[DFT-PBEsol] ZnCr2O4 in I41/amd: largest spin moment on one atom = 2.965 μB